Simulation summary

monoclinic HfTaNb2S8 in C2/m, nanosheet, 2 monolayers by rVV10 → cleavage energy 0.48 J/m2
orthorhombic ordered InP0.125As0.75Sb0.125 in Fmm2, V_In[0] (next to 4 As), 32-atom host supercell, chemical potentials taken from the elemental phases by r²SCAN+D3(BJ)-ATM (remark: doubtful: it includes the strain energy of another functional's geometry) → formation energy 3.79 eV